Compound	Space group	Case	Theory	Remark	Calculated min. direct gap [eV]	lab value
CdZnAs4	F222	-	r2SCAN	-	1.259	-
monoclinic BiAsSb6Se12	Pm, monoclinic	-	HSE03	doubtful: the gap is so narrow that the bands may be crossed or inverted	0.086	-
tetragonal AgZn2InSe4	I-42m, tetragonal	0.5 GPa	PBEsol	-	0.314	-
monoclinic YInSi2O7	C2, monoclinic	-	PBEsol	-	3.403	-
monoclinic La2Y3LuO9	Cm, monoclinic	biaxially strained by -3% in the (100) plane	r2SCAN	-	4.229	-
chair graphane (CH)	-	-	LDA	-	3.418	-
tetragonal K2TaNbO6	P4/mmm, tetragonal	-	HSE06@PBE	-	3.702	-
rock-salt CaS	Fm-3m	-	optB88-vdW	-	3.243	smallest direct gap 5.3 eV
monoclinic FeO4	C2/c, monoclinic	-	r2SCAN+D3(BJ)	-	0.854	-
monoclinic MgCd2HgTe4	Pm, monoclinic	-	HSE06@PBE	-	1.395	-
alpha-BiB3O6	C2, monoclinic	ε_[001] = -1.6%, uniaxial	PBE	-	4.392	-
Ga2SeS	-	atomically thin sheet	PW91	-	2.095	-
trigonal Mg5ZnO6	P31m, trigonal	-	PBEsol	-	2.914	-
trigonal HfSSe	P3m1, trigonal	ε_[0001] = +4.5%, uniaxial	GW (G0W0@PBE)	-	2.438	-
orthorhombic Ga2AlAs3	Imm2, orthorhombic	ε_[010] = +0.8%, uniaxial	GLLB-SC	-	1.308	-
orthorhombic Li2CdSiO4	C2221, orthorhombic	+1.5% strain along [001], no Poisson relaxation	HSE06@PBE	-	4.432	-